DFT results

r²SCAN+rVV10 run on Ga18.8Hf11.7Al7.2O62.3 glass (remark: a learned potential made the glass) finished: density = 6.355 g cm⁻³, modulus of elasticity = 126 GPa, avg. CN of cations = 5.11, average bond length = 1.958 Å, energy of formation = -2.80 eV/atom
r²SCAN+rVV10 run on Hf27.3Al7.3O65.5 glass (remark: a learned potential made the glass) finished: density = 8.353 g cm⁻³, modulus of elasticity = 150 GPa, avg. CN of cations = 6.02, average bond length = 2.061 Å, energy of formation = -3.62 eV/atom
r²SCAN+rVV10 run on Hf27.7Ti3Zr2.7O66.7 glass (remark: a learned potential made the glass) finished: density = 8.629 g cm⁻³, modulus of elasticity = 148 GPa, avg. CN of cations = 6.32, average bond length = 2.088 Å, energy of formation = -3.68 eV/atom
r²SCAN run on Zr25.4Y7.9Hf6.3O30.2N30.2 glass (remark: a learned potential made the glass) finished: DC dielectric constant = 25.5
r²SCAN+rVV10 run on germanium-arsenic-tellurium glass (11 at.% Ge, 16 at.% As and 73 at.% Te) (remark: a learned potential made the glass) finished: density = 5.486 g cm⁻³, modulus of elasticity = 20.0 GPa, average CN = 2.48, average bond length = 2.700 Å, energy of formation = 0.0949 eV/atom
r²SCAN+D3 run on germanium-selenium-sulfur glass (39 at.% Ge, 42.1 at.% Se and 18.9 at.% S) (remark: a learned potential made the glass) finished: computed electronic band gap ignoring tail states = 1.72 eV
r²SCAN run on Ta12.9Zr12.6La6.8O67.7 glass (remark: a learned potential made the glass) finished: DC dielectric constant = 22.5
r²SCAN+rVV10 run on Hf19.5Y12.6Al4O63.9 glass (remark: a learned potential made the glass) finished: density = 7.534 g cm⁻³, modulus of elasticity = 137 GPa, avg. CN of cations = 6.24, average bond length = 2.154 Å, energy of formation = -3.74 eV/atom
r²SCAN+rVV10 run on Si22.9Al16.6O39.9N20.6 glass (remark: a learned potential made the glass) finished: density = 2.925 g cm⁻³, modulus of elasticity = 152 GPa, avg. CN of cations = 4.14, average bond length = 1.749 Å, energy of formation = -2.33 eV/atom
r²SCAN+rVV10 run on amorphous Al53Ge47 oxide (remark: a learned potential made the glass) finished: density = 3.767 g cm⁻³, modulus of elasticity = 104 GPa, avg. CN of cations = 4.54, average bond length = 1.801 Å, energy of formation = -2.42 eV/atom
HSE06 run on Si20.6Y16.2O58.8N4.4 glass (remark: a learned potential made the glass) finished: computed electronic band gap taking tail states into account = 5.25 eV
r²SCAN with HSE06's shift run on amorphous As30Ge6Se47Te17 (remark: a learned potential made the glass) finished: optical constant n at 1550 nm = 3.060